Calculated properties

In2B (C2) by GGA-PBEsol → E_f 0.06 eV atom⁻¹
Lu4Y8Fe4GaPb (Immm) by r²SCAN → E_f -0.17 eV atom⁻¹
Sb3Te7 (C2/m) by r2SCAN+rVV10 → E_f -0.04 eV atom⁻¹
Sb (Imma), NM calculation by r2SCAN+rVV10 → E_f 0.01 eV atom⁻¹ [measured: Sb (amorphous, IV, explosive): formation enthalpy 2.54 kcal/mol (298 K, relative to crystalline Sb III)]
PdIn2SiSe6 (P-1) by r2SCAN+rVV10 → E_f -0.51 eV atom⁻¹
Ga2Ge7 (P-3m1) by r²SCAN → E_f 0.02 eV atom⁻¹
Cd2Zn3O5 (Pmn21) by r²SCAN → E_f -1.46 eV atom⁻¹
MnAlO2 (R-3m) by r²SCAN → E_f -2.46 eV atom⁻¹
InSnGeN3 (Pmn21), no spin by r2SCAN+rVV10 → E_f -0.08 eV atom⁻¹
Sc7N (Cmc21) by r²SCAN → E_f -0.50 eV atom⁻¹
MnAuNbS4 (I222) by r2SCAN+rVV10 → E_f -0.71 eV atom⁻¹
Fe4S3 (Pna21) by r2SCAN+rVV10 → E_f -0.36 eV atom⁻¹